DFT results

VOCl, chlorine-site sulfur in a sheet, 25% S-doped / r2SCAN / density of states within about 0.4 eV of the Fermi level: 0.385 states/eV per atom / spin polarisation near the Fermi level: 99.99 % / net spin moment of the cell: 7 μB / largest spin moment on one atom: 1.761 μB
Nb4CN (space group P2_1/m) / MS2 / density of states within about 0.4 eV of the Fermi level: 0.414 states/eV per atom
Hf2Zr3N5 (space group C2/m), nitrogen-site arsenic (next to 3 Hf and 3 Zr), substitution level 1/15 / PBE / density of states within about 0.4 eV of the Fermi level: 0.334 states/eV per atom
1T-TiSe2 (space group P-3m1), neutral Se vacancy, 27-atom cell / PBE+D3(BJ) / density of states within about 0.4 eV of the Fermi level: 0.412 states/eV per atom
TaW (space group Pm-3m), neutral W vacancy, 32-atom cell / PBE / density of states within about 0.4 eV of the Fermi level: 0.785 states/eV per atom
Si5C4Ge (space group Cm), neutral missing silicon atom (site 5 of 5), 30-atom host supercell / r2SCAN / density of states within about 0.4 eV of the Fermi level: 0.005 states/eV per atom
HfRuP (space group P31m), phosphorus-site sulfur (next to 6 Hf and 3 Ru), substitution level 1/9 / PBEsol / density of states within about 0.4 eV of the Fermi level: 0.483 states/eV per atom
Pt (space group Fm-3m) / revPBE (remark: doubtful: the average over energy may be far from the value at the Fermi level itself, and can even change the other way) / density of states within about 0.4 eV of the Fermi level: 1.495 states/eV per atom
Zn2CdSb2P4 (space group P-42m) / LDA / density of states within about 0.4 eV of the Fermi level: 0.227 states/eV per atom
AgCu (space group P4/nmm) / LDA / density of states within about 0.4 eV of the Fermi level: 0.273 states/eV per atom
ZnSiPAs (space group R3m) / LDA / density of states within about 0.4 eV of the Fermi level: 0.086 states/eV per atom
Co8Si3Ge (space group Pm), neutral oxygen at an interstitial site, 24-atom host supercell / PBE / density of states within about 0.4 eV of the Fermi level: 0.883 states/eV per atom / spin polarisation near the Fermi level: -18.26 % / net spin moment of the cell: 8.435 μB / largest spin moment on one atom: 0.949 μB
MoN (space group P6_3/mmc), neutral missing molybdenum atom (site 1 of 2), -1% biaxial strain in the (0001) plane, 32-atom supercell / PBE / density of states within about 0.4 eV of the Fermi level: 0.397 states/eV per atom
Nb3CN2 (space group P-6m2), neutral N vacancy, 24-atom cell / LDA / density of states within about 0.4 eV of the Fermi level: 0.384 states/eV per atom
rhombohedral AgSbTe2, silver-site lead, substitution level 1/7 / PBE / density of states within about 0.4 eV of the Fermi level: 0.245 states/eV per atom
L12 YAl3 (space group Pm-3m), Ca substituting for Y, 12.5% Ca / revTPSS / density of states within about 0.4 eV of the Fermi level: 0.318 states/eV per atom
NbMoCN (space group P3m1) / SCAN / density of states within about 0.4 eV of the Fermi level: 0.314 states/eV per atom
YCl, chlorine-site sulfur in a sheet, 12.5% S-doped / PBEsol (remark: doubtful) / density of states within about 0.4 eV of the Fermi level: 1.095 states/eV per atom
Ca2Pd3Ge (space group R-3m) / SCAN / density of states within about 0.4 eV of the Fermi level: 0.350 states/eV per atom
PtPd2NiSi4 (space group Pm) / optB88-vdW / density of states within about 0.4 eV of the Fermi level: 0.280 states/eV per atom
Ni4AuCuSn2 (space group R-3m), neutral missing nickel atom (next to 1 Au, 3 Cu, 6 Ni and 4 Sn), 32-atom host supercell / WC / density of states within about 0.4 eV of the Fermi level: 0.539 states/eV per atom
ThCr2Si2-type BaRu2As2 (space group I4/mmm), arsenic-site germanium, substitution level 1/10 / PBE / density of states within about 0.4 eV of the Fermi level: 0.420 states/eV per atom
ZrTaB4 (space group P6/mmm), zirconium-site tungsten, substitution level 1/4 / LDA / density of states within about 0.4 eV of the Fermi level: 0.281 states/eV per atom
W5Ge4Si6 (space group P1) / PBEsol / density of states within about 0.4 eV of the Fermi level: 0.181 states/eV per atom
GaGe2SbTe5 (space group P3m1) / vdW-DF-cx / density of states within about 0.4 eV of the Fermi level: 0.327 states/eV per atom
FeRuZnGe (space group I4/mmm) / LDA / density of states within about 0.4 eV of the Fermi level: 0.901 states/eV per atom / spin polarisation near the Fermi level: -58.27 % / largest spin moment on one atom: 1.615 μB
Ge2SiC (space group P-4m2) / PBEsol / density of states within about 0.4 eV of the Fermi level: 0.093 states/eV per atom
W2CTa (space group R-3m), tantalum-site bismuth, substitution level 1/7 / PBEsol / density of states within about 0.4 eV of the Fermi level: 0.527 states/eV per atom
Nb2W2Se5Te3 (space group P3m1), tellurium-site iodine (site 1 of 3), substitution level 1/9 / PBE+D3(BJ) (remark: doubtful: the average over energy may be far from the value at the Fermi level itself, and can even change the other way) / density of states within about 0.4 eV of the Fermi level: 0.474 states/eV per atom
LaCuSb2 (space group P4/nmm) / r2SCAN / density of states within about 0.4 eV of the Fermi level: 0.270 states/eV per atom
ScTaMo4 (space group F-43m), molybdenum-site tungsten, 25% W-doped / WC / density of states within about 0.4 eV of the Fermi level: 0.536 states/eV per atom
AgPb4 (space group Ccce) / PBE+D3(BJ) / density of states within about 0.4 eV of the Fermi level: 0.463 states/eV per atom / highest zone-centre vibration of the computed cell: 130.1 cm⁻¹